(100) CuRhTi6 surface (I4/mmm, no. 139), 8.5 Å thin film
functional: GGA-PBEsol
mean density of states in a window of roughly ±0.2 eV centred on EF: 1.368 states/eV per atom